crystal  space group  case  measured  method  result
C28 Cl6 O1 P2  P3, No. 143  NM calculation  -  r2SCAN+rVV10  density 2.10 g/cm³; cohesive energy 6.57 eV/atom
beryllium chromite (BeCr₂O₄)  Pnma, No. 62  -  -  r2SCAN+U  shear modulus 127.4 GPa; Young's modulus 321 GPa
MgMn2Sb2  P-3m1  -  -  r²SCAN  density 5.20 g/cm³; cohesive energy 2.92 eV/atom
B2 Be1 C2  Pnma, No. 62  -  -  a learned potential, on a structure that the potential relaxed and DFT didn't  volume by a learned potential, on a structure that it relaxed and DFT didn't 7.62 Å³ per atom; formation energy by a learned potential, on a structure that it relaxed and DFT didn't -0.114 eV per atom; energy above rivals by a learned potential, on a structure that it relaxed and DFT didn't 63 meV per atom
F6 Hg1 Pb1  R3̄, No. 148  -  -  r2SCAN+rVV10  density 7.09 g/cm³; cohesive energy 3.07 eV/atom
LuBi(BO3)2  R-3  -  -  HSE  theoretical least direct gap 5.38 eV
Cl10 Cs6 Cu3  C2, No. 5  -  -  r2SCAN+rVV10  magnetic moment 0.05 μB/atom
Ga2 In1 Ru1  Pmn2₁, No. 31  -  -  r²SCAN  formation energy -0.33 eV/atom
Cr2S3  Pbcn  -  Cr2S3 (β, R-3): ordered moment 1.36 μB (for Cr, 4.2 K, Cr II site)  r²SCAN  largest atomic moment 2.79 μB; magnetisation 0.84 T
Li8 O10 Sb2  P1̄, No. 2  -  -  r²SCAN  formation energy -1.89 eV/atom
Cd1 F8 Hf1 Na2  I4̄, No. 82  -  -  r²SCAN  density 5.29 g/cm³; energy above competing phases 27 meV/atom; cohesive energy 4.73 eV/atom
Hf(SeO3)2  P21/c  -  -  r²SCAN  density 5.08 g/cm³; energy above competing phases -73 meV/atom; cohesive energy 4.97 eV/atom
EuGa3  Pm-3m  -  -  r²SCAN  magnetic moment 0.00 μB/atom
manganese metasilicate (MnSiO₃)  C2/c, No. 15  -  MnSiO3 (rhodonite, P-1): density 3.727 g/cm³  r2SCAN+U  density 3.75 g/cm³
Mg1 Ru4 Sn3  R3̄m, No. 166  -  -  r²SCAN  magnetic moment 0.00 μB/atom
molybdenum trichloride (MoCl₃)  Pm3̄m, No. 221  -  MoCl3 (α, C2/m): density 3.74 g/cm³  r2SCAN+U+rVV10  density 2.84 g/cm³